Computed values

formula  symmetry  system  method  remark  result
amorphous oxide with a metal composition of In:Ga:Zn = 1:3:6  -  Zn atom (with a share of the trapped electrons; neighbours O at 1.94, 1.94 and 2.37 Å; nearest metal Ga at 2.36 Å; 1.82 Å from the defect) at an O vacancy holding one H (charge -1; as H on metal; the missing O was bonded to 2 Ga and 2 Zn; nearest metals Ga at 1.3 Å, Zn at 1.8 Å, Zn at 2.0 Å, Zn at 3.1 Å and Ga at 3.6 Å)  r2SCAN  such values missed their lab check; a learned potential made the glass; metals trap two of the electrons, and in HSE06 such forms are almost never as stable as charge +1; includes a lasting rearrangement of the glass  zinc-67 quadrupolar coupling C_Q 39.0 MHz; EFG asymmetry parameter η 0.63
a-HfO₂ functionalized with OH at 6.7 groups/nm²  -  C atom (in C5HF6O2; bonded to O and 2 C; one of 2 alike) of reacted hexafluoroacetylacetone (enol) (split into C5HF6O2 (on Hf) and H (on O)), surface coverage 0.84 nm⁻²  HSE06 ΔSCF on r2SCAN+rVV10 geometries  not checked against measurements; one small patch, and a learned potential made the glass; other products may be lower; less sure, as electrons probably drifted into a level that the hole pulls down  C 1s BE shift from the C site in an isolated Hhfac molecule coordinated to O and 2 C (adjacent non-hydrogen atoms at 1.23, 1.43 and 1.54 Å) -2.47 eV
Al1 N1  -  zinc at the aluminum position (Zn_Al), charge state -1  HSE06  -  on-site IFC of Zn (softest axis) 11.6 eV/Å²; on-site force constant of Zn along the intermediate principal axis 12.4 eV/Å²; largest eigenvalue of the on-site force-constant matrix of Zn 12.4 eV/Å²
surface reaction AlH₃* + CuI* ⟶ AlH₃I* + Cu* on the Al-terminated (001) slab of θ-phase CuAl₂  -  -  rev-vdW-DF2  this method missed its lab check  E_act vs. separately adsorbed reactants 0.59 eV
bare, unpassivated (001) surface of the anatase polymorph of TiO₂  -  surface Ti atom (bonded to 5 O; 0.6 Å below the surface's top heavy atom; one of 9 alike)  r2SCAN ΔSCF on r2SCAN+rVV10 geometries  the real surface's full reconstruction is left out; the substrate's Ti line converged slowly; less sure, as electrons probably drifted into a level that the hole pulls down; less sure for a transition metal in a compound  ΔE_B(Ti 2p3/2) relative to the substrate line -0.36 eV; final-state relaxation term in BE(Ti 2p3/2) − BE(substrate Ti 2p3/2) 0.28 eV
Mg-doped polar orthorhombic HfO₂ (Pca2₁) with Mg on 3.12% of cation sites and charge-compensating vacancies on 1.56% of O sites  -  Hf₃₁MgO₆₃ SQS (one configuration), (111) film, in-plane strain +1% biaxial, single domain, long axis labelled 1, polarization axis labelled 3 with its sense taken from the fluorite parent  r2SCAN+rVV10  not checked against measurements  effective thin-film piezoelectric coefficient d33,f (substrate-clamped, along the surface normal) -1.00 pm/V
(0001) face of beta-Si₃N₄ carrying 6.0 NH₂ sites and 6.0 NH sites per nm²  -  band of the Si-N stretch of NH2 bonded to Si (mixed with the motion of the slab's own bonds; one mode per cell) at the reacting site before the step N-H* + SiMe3Cl → N-SiMe3* + HCl, lateral cell size 1.5 nm²  rev-vdW-DF2  not checked against measurements  IR band intensity per simulation cell (electric field along the surface normal) 20 km/mol
interstitial O in amorphous In-Ga oxide (In:Ga = 1:5)  -  Fermi level at the conduction band minimum, against ½O2  HISS  a learned potential made the glass; not checked against measurements, and a related check on crystals missed  σ of the defect formation energy E^f over all sampled sites for q = 0 0.15 eV; σ of the defect formation energy E^f over all sampled sites for q = -2 0.48 eV
amorphous Al₂O₃ with 7.2 OH per 100 Å² of surface  -  reaction O-H* + MoOCl4 → O-MoOCl3* + HCl at a full inhibitor layer of aniline (bound by aniline + OH* → C6H6N* + H2O; 4.5 per nm²), 1.11 nm² surface unit cell, gas-phase pressure of 10 Pa  transition-state theory on HSE06-D3(BJ)//r2SCAN+rVV10  not checked against measurements; from a constrained structure, not a true saddle; its electronic state is in doubt; one patch of a glass that a learned potential made; the adsorbed precursor is ionized, so this holds only at about one per cell; the slab has a lower form; with estimated vibrations  Arrhenius activation energy E_a with the adsorbed state as initial state, T = 400 °C 2.86 eV; log10 of the first-order rate constant for reaction of the adsorbed species, in s⁻¹, at 400 °C -9.4
Hf in place of Al at the 180° domain wall on (10-10) in wurtzite AlN  -  the zigzag inversion boundary IDB*, at +2% biaxial strain across the polar axis, charge +1, one defect per 93 Å² of wall  r2SCAN on r2SCAN+rVV10 geometries  not checked against measurements; uncorrected for its images' field, which can attract the wall  E_b to the domain wall (positive if attractive) 0.062 eV; absolute value of the defect energy difference between the two domains 0.000 eV
SiCl₃F* → SiCl₃* + F* on the Si-terminated tetragonal MoSi₂(112) surface  -  -  RPBE//rev-vdW-DF2  not checked against measurements  ΔE_r (each adsorbed species calculated separately) -1.16 eV
isolated Ti atom adsorbed on a bare, distorted cubic TaN(100) slab  -  no reaction with the surface  PBEsol  the same calculation in r2SCAN+rVV10 missed its lab check; a soft, vacancy-free slab, unlike the real crystal  atomic binding energy to the surface, referenced to the atom in vacuum (positive if bound) 4.27 eV
β-Ga₂O₃  -  sodium at the gallium position (Na_Ga), lowest-energy structure taken separately for each charge  HSE06  the supercell may bias an open shell's anisotropy; not checked against measurements  biaxial strain coefficient of the formation energy ((001) plane, tensile strain positive) in charge state -1, Fermi energy at the valence-band maximum -162 meV/%; formation energy change per unit tensile strain under [100] uniaxial stress, q = -1, E_F at the valence band maximum -38 meV/%
SiO₂ (amorphous, surface OH: 4.1 nm⁻²)  -  band of the antisymmetric C-H stretch of CH3 bonded to N (4 modes per cell) at the reacting site after the step O-H* + O-Hf(NEtMe)3* → (O)2Hf(NEtMe)2* + HNEtMe (earlier: Hf(NEtMe)4 binds at O-H and loses NEtMe as HNEtMe), lateral cell size 1.5 nm²  r2SCAN+rVV10  one small patch, and a learned potential made the glass; the product may have lower forms  mean length of the bonds involved in the stretch 1.098 Å; Cartesian interatomic force constant along the bond 28.3 eV/Å²
dissociation step *Mo(PF₂)₂(PF₃) → *Mo(PF₂)(PF₃) + *PF₂ on the (110) facet of Mo  -  -  harmonic transition-state theory on optB88-vdW//rev-vdW-DF2  the same calculation in rev-vdW-DF2 missed its lab check on barriers; further bonds break past the saddle  common logarithm of the rate constant of the back reaction in s⁻¹ per site, at 300 °C and unit coverages 6.7
TiN(111), with a full layer of NH in the places of the next N versus amorphous SiO2 with 4.1 OH per nm²  -  initial uptake of RuO4 with no inhibitor, precursor at 10 Pa  transition-state theory on rev-vdW-DF2//r2SCAN+rVV10 (no better than guessing on published processes)  this method missed its lab check on sticking probabilities; first steps on ideal surfaces, not a film's selectivity; one patch of a glass that a learned potential made; the limits are for a further step that takes 1 s or no time; the slab has a lower form; this approach missed its lab check on selectivity; uptake on NH-covered TiN may be too high  lower limit of log10 of the uptake rate on NH-covered TiN over that on SiO2 (150 °C) 12.2; lower limit of log10 of the uptake rate on NH-covered TiN over that on SiO2 (250 °C) 10.7; lower limit of log10 of the uptake rate on NH-covered TiN over that on SiO2 (350 °C) 9.4; upper limit of log10 of the uptake rate on NH-covered TiN over that on SiO2 (150 °C) 24.7; upper limit of log10 of the uptake rate on NH-covered TiN over that on SiO2 (250 °C) 23.1; upper limit of log10 of the uptake rate on NH-covered TiN over that on SiO2 (350 °C) 21.7
As1 Ga1  -  titanium at the gallium position (Ti_Ga), charge state +1  r2SCAN  -  Ti displacement from the ideal lattice site 0.00 Å
a regular Si-N bond near the interface of nitrided SiO2 on 4H-SiC(11-20)  -  0.8 Å into the 4H-SiC from interface 1, total charge 0, reaction: among the atoms of Si-N + H2O, a step that breaks Si-O and O-H and forms Si-O, Si-O and N-H  HSE06  one path at one site in one model; a more direct path may be much lower; not checked against measurements  forward energy barrier 1.86 eV; energy of the transition state relative to the final state 1.33 eV
silicon (001) (clean, 2x1 reconstruction)  -  band of the Si-B stretch of BH2 bonded to Si (mixed with the motion of the slab's own bonds; one mode per cell) at the reacting site after the step BH3(g) → BH2* + H* (at the two atoms of one dimer (bare Si and bare Si)), lateral cell size 2.4 nm²  rev-vdW-DF2  the product may have lower forms  harmonic normal-mode frequency 680 cm^-1
the gas-phase dissociation FeI2(CO)4⁺ (rearranged) → FeI2(CO)3⁺ (rearranged) + CO  -  -  ωB97M-V//ωB97X-D3(BJ)  not checked against measurements; a ground state's spin is unsure; spin-contaminated; lacks the spin-orbit correction  dissociation energy at 0 K 1.47 eV
the gas-phase dissociative ionization e⁻ + AlH3(CO) → AlH2(CO)⁺ + H + 2 e⁻  -  -  r2SCAN-D4//ωB97X-D3(BJ)  not checked against measurements  thermodynamic threshold energy at 0 K 10.18 eV
bond-breaking step that turns adsorbed SiH₂F₂ into adsorbed SiH₂F plus fluorine adatom on Co/Si-terminated CoSi(100)  -  -  optB88-vdW//rev-vdW-DF2  the same calculation in rev-vdW-DF2 missed its lab check; it probably has a faster way to split  forward activation barrier from the adsorbed reactant 0.52 eV; E_a,app (from the gas-phase reactant) -0.63 eV
CH4 adsorbed on Si-terminated PtSi(011) (axes b < a < c)  -  -  optB88-vdW//rev-vdW-DF2  the same calculation in rev-vdW-DF2 missed its lab check on binding energies  Gibbs adsorption energy within the harmonic approximation at 200 °C and 10 Pa 0.64 eV; Gibbs adsorption energy within the harmonic approximation at 300 °C and 10 Pa 0.79 eV; Gibbs adsorption energy within the harmonic approximation at 400 °C and 10 Pa 0.94 eV
gas-phase DEA pathway from VO(OH) to the fragment anion OH⁻ and its neutral counterpart VO  -  -  PBE0-D3(BJ)//ωB97X-D3(BJ)  not checked against measurements  thermodynamic threshold energy at 0 K 2.68 eV
dissociative electron ionisation of an isolated HNSi molecule giving neutral NH, Si⁺ and 2 outgoing electrons  -  parent molecule: iminosilylene  PBE0-D3(BJ)//ωB97X-D3(BJ)  not checked against measurements  thermodynamic threshold energy at 0 K 14.45 eV
C  Fd3̄m, #227  defect pair of the hydrogen interstitial and a substitutional boron impurity (Hᵢ–B_C), charge 0, C1 but nearly Cs symmetry, atom: the defect's B, with 1 H and 4 C as neighbours  r2SCAN  -  Einstein wavenumber ν̃_E in the stiffest direction with the remaining atoms held fixed 1113 cm^-1; Einstein wavenumber along the intermediate principal axis (all other atoms fixed) 1094 cm^-1; single-atom vibrational frequency in the softest direction with all other atoms frozen 741 cm^-1
neutral loss of CO on electron ionization of gaseous Mo(C₄H₆)(CO)₂ (products: Mo(C₄H₆)(CO)⁺ + CO + 2 e⁻)  -  ligand: butadiene  B2GP-PLYP-D3(BJ)//ωB97X-D3(BJ)  not checked against measurements; a ground state's spin is unsure  thermodynamic threshold energy at 0 K 8.80 eV
substitutional As at the Ti site 0.6 Å below the Si/Ti-terminated C54-TiSi₂(131) surface  -  off-site relaxation of As, indices for a cell with a < b < c  RPBE on rescaled rev-vdW-DF2 geometries  the same calculation in rev-vdW-DF2 missed its lab check on pure metals; metastable, as the impurity lies lower away from the site  reaction energy of As-for-Ti substitution by AsH₃ gas, with 3/2 H₂(g) and solid Ti as by-products 1.69 eV; segregation energy E_seg with respect to the same type of site at a depth of 4.6 Å (negative if this site is favoured) -1.83 eV
fourth transition state in the aqueous cleavage of the Si-O bond of SiF3-OSiH3 (a cluster model of SiO2) by F⁻  -  3 further explicit waters, etchant at 1 mol/L, associative path; at this point: Si-O breaks  ωB97M-V/SMD//B3LYP-D4  -  Si-O Wiberg bond order (bond to the leaving group) 0.07; IAO charge on the central Si atom 2.03 e; charge of the departing O atom in the intrinsic atomic orbital basis -0.91 e
cleavage of the Si–N bond of the silicon nitride cluster model Si(OH)₃-N(SiH₃)₂ by HF in aqueous solution  -  3 additional explicit H₂O, etchant at 1 mol L⁻¹, associative reaction path  ωB97M-V/SMD//B3LYP-D4  this method missed its lab check  reactant-complex free energy at 25 °C, referenced to the free reactants 19.3 kJ mol⁻¹; G(TS1) − ΣG(isolated reactants) at 25 °C (Si–F bond formation and 2 H transfers) 60.7 kJ mol⁻¹; Gibbs free energy of the first intermediate (adduct) relative to the separated reactants at 25 °C 42.8 kJ mol⁻¹; Gibbs free energy of the second transition state (H transfer) relative to the separated reactants at 25 °C 61.9 kJ mol⁻¹; Gibbs energy ΔG of the 2nd intermediate (addition complex) relative to the infinitely separated reactants at 25 °C 13.5 kJ mol⁻¹; relative Gibbs energy of TS3 (Si-N scission, 25 °C, separated reactants = 0) 13.6 kJ mol⁻¹
amorphous oxide with a metal composition of In:Ga:Zn = 2:1:3  -  O atom (of those within 4 Å) whose 1s level changes most at an O vacancy (charge +2)  LAK ΔSCF on r2SCAN geometries  not checked against measurements; a learned potential made the glass; some sites include a lasting rearrangement of the glass  O 1s ΔBE spread (1σ over 8 sites) 0.49 eV
bare Ru(0001) surface  -  reaction Hf(MeCp)2Me(OMe) → C14H19HfO* + H* (by C-H scission; Hf(MeCp)2Me(OMe) = methoxo(methyl)bis(methylcyclopentadienyl)hafnium) at a full inhibitor layer of trimethoxy(propyl)silane (bound by Si(nPr)(OMe)3 → SiC6H15O3* + ½ H2; 1.9 per nm²), lateral cell area: 1.57 nm²  r2SCAN+rVV10  not checked against measurements  transition-state energy relative to the separated reactants 1.36 eV; energy barrier with respect to the adsorbed state 2.17 eV; change in transition-state energy due to the inhibitor (inhibited − uninhibited, most favorable site on each) 3.69 eV